transition-state theory on optB88-vdW//r2SCAN+rVV10 gives the reaction Ti(NMe2)4 → C8H23N4Ti* + H* (by C-H scission; Ti(NMe2)4 = tetrakis(dimethylamido)titanium) on clean W(110) (1.13 nm² slab cell, gas phase at 10 Pa) (remark: r2SCAN+rVV10 missed its lab check on sticking probabilities) an activation energy of the reaction from the adsorbed state, from the local Arrhenius slope at 250 °C of 0.30 eV, a log10 of the forward rate constant from the adsorbed state (s⁻¹) at 250 °C of 10.2, a log10 kr (reverse reaction, kr in s⁻¹) at 250 °C of 2.0 and a log10 of the fraction of impinging molecules that react at 250 °C of 0.0.
transition-state theory on r2SCAN+rVV10 predicts that the reaction Hf(NEtMe)4 → HfC12H32N4(H)* (in which the surface's O-H bond parts, with what it took from the surface in brackets; Hf(NEtMe)4 = tetrakis(ethylmethylamido)hafnium) at a full inhibitor layer of bis(dimethylamino)dimethylsilane (bound by SiMe2(NMe2)2 + H* → SiC4H12N* + C2H7N; 1.7 per nm²) on non-crystalline HfO2 with 6.7 surface OH groups per square nanometer (1.19 nm² slab cell, gas phase at 10 Pa) (remark: not checked against measurements; one patch of a glass that a learned potential made; with estimated vibrations) has an activation energy of the reaction from the adsorbed state, from the local Arrhenius slope at 250 °C of 0.49 eV, a log10 of the first-order pre-exponential factor for reaction of the adsorbed species in s⁻¹ at 250 °C of 11.4, a log10 of the forward rate constant from the adsorbed state (s⁻¹) at 250 °C of 6.7 and a log10(r_fwd / s⁻¹) per site at 250 °C, reverse reaction neglected of -0.9.
transition-state theory on rev-vdW-DF2//r2SCAN+rVV10 predicts that the reaction RuCp2 → C10H9Ru* + H* (by C-H scission, with the H going to the surface's N; RuCp2 = bis(cyclopentadienyl)ruthenium) at a full inhibitor layer of acetylacetone (enol) (bound by Hacac → C5H7O2* + ½ H2; 3.4 per nm²), less one molecule per cell, on clean (100) surface of TiN (1.78 nm² slab cell, gas phase at 10 Pa) (remark: not checked against measurements; with estimated vibrations) has an activation energy of the reaction from the adsorbed state, from the local Arrhenius slope at 250 °C of 2.36 eV, a log10 of the forward rate constant from the adsorbed state (s⁻¹) at 250 °C of -10.0, a log10 kr (reverse reaction, kr in s⁻¹) at 250 °C of 9.1 and a log10(r_fwd / s⁻¹) per site at 250 °C, reverse reaction neglected of -18.6.
transition-state theory on r2SCAN+rVV10 predicts that the reaction HfCp(NMe2)3 → C11H22HfN3* + H* (by C-H scission; HfCp(NMe2)3 = (cyclopentadienyl)tris(dimethylamido)hafnium) at a full inhibitor layer of isopropanol (bound by iPrOH → C3H7O* + ½ H2; 3.8 per nm²) on bare Ru(0001) (1.57 nm² cell, gas at 10 Pa) (remark: not checked against measurements; the inhibitors move aside, over an unknown barrier; with estimated vibrations) has an activation energy of the reaction from the adsorbed state, from the local Arrhenius slope at 250 °C of 0.78 eV, a log10 of the first-order pre-exponential factor for reaction of the adsorbed species in s⁻¹ at 250 °C of 8.4, a log10 of the forward rate constant from the adsorbed state (s⁻¹) at 250 °C of 0.9, a log10 kr (reverse reaction, kr in s⁻¹) at 250 °C of 6.1 and a log10 of the fraction of impinging molecules that react at 250 °C of -12.9.
transition-state theory on r2SCAN+rVV10 predicts that the reaction Si-H* + Hf(MeCp)2Me(OMe) → Si-Hf(MeCp)2(OMe)* + CH4 (Hf(MeCp)2Me(OMe) = methoxo(methyl)bis(methylcyclopentadienyl)hafnium) on 2×1-reconstructed Si(100) with both atoms of each dimer terminated by one H apiece (1.18 nm² slab cell, gas phase at 10 Pa) (remark: this method missed its lab check on sticking probabilities; with estimated vibrations) has an activation energy of the reaction from the adsorbed state, from the local Arrhenius slope at 250 °C of 1.35 eV, a log10 of the first-order pre-exponential factor for reaction of the adsorbed species in s⁻¹ at 250 °C of 13.2, a log10 of the forward rate constant from the adsorbed state (s⁻¹) at 250 °C of 0.2, a log10 kr (reverse reaction, kr in s⁻¹) at 250 °C of 0.8 and a log10 of the fraction of impinging molecules that react at 250 °C of -12.9.
transition-state theory on rev-vdW-DF2//r2SCAN+rVV10 predicts that the reaction [C2H4O]H* + MoO2Cl2 → [C2H4O]MoO2Cl* + HCl at a full inhibitor layer of ethanol (bound by EtOH → C2H5O* + ½ H2; 4.2 per nm²) on clean Pt(111) (1.67 nm² slab cell, gas phase at 10 Pa) (remark: not checked against measurements; an unconfirmed saddle; the reference layer relaxed to a lower form; with estimated vibrations) has an activation energy of the reaction from the adsorbed state, from the local Arrhenius slope at 400 °C of 0.40 eV, a log10 of the forward rate constant from the adsorbed state (s⁻¹) at 400 °C of 10.2, a log10 kr (reverse reaction, kr in s⁻¹) at 400 °C of 11.4 and a log10 of the fraction of impinging molecules that react at 400 °C of -5.0.
transition-state theory on optB88-vdW//r2SCAN+rVV10 gives the reaction [C6H4N3]* + Mo(CO)6 → [C6H4N3]Mo(CO)5* + CO at a full inhibitor layer of benzotriazole (bound by benzotriazole + OH* → C6H4N3* + H2O; 3.6 per nm²) on amorphous Al2O3 with 7.2 OH per nm² (1.11 nm² cell, gas at 10 Pa) (remark: not checked against measurements; one patch of a glass that a learned potential made; the slab has a lower form; with estimated vibrations) an activation energy of the reaction from the adsorbed state, from the local Arrhenius slope at 250 °C of 1.74 eV, a log10 of the forward rate constant from the adsorbed state (s⁻¹) at 250 °C of -4.5, a log10 kr (reverse reaction, kr in s⁻¹) at 250 °C of 4.0 and a log10 of the fraction of impinging molecules that react at 250 °C of -14.7.
transition-state theory on rev-vdW-DF2//r2SCAN+rVV10 predicts that the reaction N-H* + Ru(EtCp)2 → N-Ru(EtCp)* + EtCpH (Ru(EtCp)2 = bis(ethylcyclopentadienyl)ruthenium) at a full inhibitor layer of CF3COOH (bound by CF3COOH + NH2* → C2O2F3* + NH3; 3.4 per nm²) on amorphous Si3N4 with 4.3 NH2 and 4.3 NH per nm² (1.16 nm² cell, gas at 10 Pa) (remark: not checked against measurements; its edge-sharing tetrahedra may be unusually reactive; one patch of a glass that a learned potential made; the slab has a lower form; with estimated vibrations) has an activation energy of the reaction from the adsorbed state, from the local Arrhenius slope at 250 °C of 3.96 eV, a log10 of the forward rate constant from the adsorbed state (s⁻¹) at 250 °C of -25.2, a log10 kr (reverse reaction, kr in s⁻¹) at 250 °C of 3.0 and a log10 of the fraction of impinging molecules that react at 250 °C of -39.0.